Simulation summary

Q: What does r²SCAN give for NaAtO2F2 (space group Cmcm)?
A: The average volume per atom is 16 A^3/atom.